First-principles data

Ti-Zn compound TiZn2 (P-62m), same cell size and shape as ScZn2
functional: DFT (PBEsol)
remark: doubtful: the average over energy may be far from the value at the Fermi level itself, and can even change the other way
electronic density of states near the Fermi level (within about 0.2 eV): 0.786 states/eV per atom